We ran PET-OMAD-S (machine-learned potential) on TaWMo (Fmm2) and found that its energy of formation is -0.06 eV per atom.

We ran DFT (PBEsol) on Ga2AlNAs2 (Imm2) and found that its energy of formation is -0.31 eV per atom.

When In2Al3P2As3 (Cm) is calculated with MACE-MPA-0 (machine-learned potential), the energy of formation is -0.41 eV per atom.

When GeSiCSn (R3m) is calculated with DFT (PBEsol), the energy of formation is 0.37 eV per atom.

We ran PBE+D3 on ordered In0.5Ga0.5S (R3m) (remark: doubtful: it includes the strain energy of another functional's geometry) and found that its energy of formation is -0.63 eV per atom.

We ran PET-OMat-S (machine-learned potential) on Pt2Bi3Sb (R-3) and found that its energy of formation is -0.25 eV per atom.

We ran RPBE on CoCu3 (Pm-3m) and found that its energy of formation is 0.18 eV per atom.

When ordered PtGe0.5Si0.5 (Pmma) is calculated with PET-OMAD-S (machine-learned potential), the energy of formation is -0.52 eV per atom.

We ran DFT (PBE) on Na3LiC2O6 (Cm) (remark: doubtful: it includes the strain energy of another functional's geometry) and found that its energy of formation is -1.74 eV per atom.

When ScCu2PS2 (I4/mmm) is calculated with DFT (PBE) (remark: doubtful: it includes the strain energy of another functional's geometry), the energy of formation is -0.49 eV per atom.

We ran PET-OMat-S+D3(BJ) (machine-learned potential) on a sheet of AlGa5Se6 and found that its energy of formation is -0.52 eV per atom.

When ordered Ge0.5Si0.5O2 (P-42_1m) is calculated with revPBE+D3(BJ) (remark: doubtful: it includes the strain energy of another functional's geometry), the energy of formation is -2.08 eV per atom.

When PdAl2 (Fm-3m) is calculated with PET-OMAD-S (machine-learned potential), the energy of formation is -0.60 eV per atom.

When ordered Sn0.5Si0.5 (Pmma) is calculated with DFT-LDA, the energy of formation is 0.14 eV per atom.

We ran DFT-LDA on Sn8Ge4PbSi3 (P3m1) (remark: doubtful: it includes the strain energy of another functional's geometry) and found that its energy of formation is 0.17 eV per atom.

We ran PBE+D3 on Cs2SnGeBrCl5 (Pmmm) and found that its energy of formation is -1.55 eV per atom.

When spinel-type Fe2AlO4 is calculated with DFT-LDA (remark: doubtful: it includes the strain energy of another functional's geometry), the energy of formation is -2.01 eV per atom.

When B1 potassium fluoride is calculated with DFT (PBEsol), the energy of formation is -2.71 eV per atom. As measured, KF (Fm-3m) has a formation enthalpy of -562.6 kJ/mol (298 K).

We ran r2SCAN meta-GGA on TiSiO4 (P21) (remark: doubtful: it includes the strain energy of another functional's geometry) and found that its energy of formation is -3.13 eV per atom.

We ran DFT (PBEsol) on PtPdGeSi (Pm) and found that its energy of formation is -0.61 eV per atom.

When Pt2SSe2Te (P3m1) is calculated with SevenNet-0 (machine-learned potential) (remark: doubtful: it includes the strain energy of another functional's geometry), the energy of formation is -0.33 eV per atom.

When ordered Hf0.5Zr0.5O2 (Pc) is calculated with MACE-MPA-0 (machine-learned potential), the energy of formation is -3.61 eV per atom.

We ran r²SCAN+D3(BJ) on an atomically thin sheet of Sb6SSe4Te4 (Cm) (1-layer) and found that its energy of formation is -0.16 eV per atom.

When TaMoS4 (Cm) is calculated with rev-vdW-DF2 (remark: doubtful: it includes the strain energy of another functional's geometry), the energy of formation is -1.15 eV per atom.

We ran r²SCAN+D3(BJ) on BiSb5Se2Te7 (Cm) and found that its energy of formation is -0.18 eV per atom.

When pyrite-type PdS2 (Pa-3) is calculated with DFT (PBEsol) (remark: doubtful: it includes the strain energy of another functional's geometry), the energy of formation is -0.30 eV per atom. In experiments on PdS2 (Pbca), the formation enthalpy is -81.2 kJ/mol (298 K).

We ran DFT (PBE) on Ge2SnSiO8 (Pm) (remark: doubtful: it includes the strain energy of another functional's geometry) and found that its energy of formation is -1.65 eV per atom.

We ran PET-OMat-S (machine-learned potential) on Pt10Cd2AsP (I4/mmm) and found that its energy of formation is -0.29 eV per atom.

We ran DFT (PBEsol) on ordered Na0.75Li0.25H (Pm-3m) and found that its energy of formation is -0.23 eV per atom.

When an atomically thin sheet of ordered In0.5Ga0.5Se (R3m) (1-layer) is calculated with r²SCAN+D4 (remark: doubtful: it includes the strain energy of another functional's geometry), the energy of formation is -0.60 eV per atom.

When defect chalcopyrite cadmium selenogallate is calculated with SevenNet-l3i5 (machine-learned potential), the energy of formation is -0.62 eV per atom.

We ran DFT (PBEsol) on Ti6CN5 (P2/m) and found that its energy of formation is -1.80 eV per atom.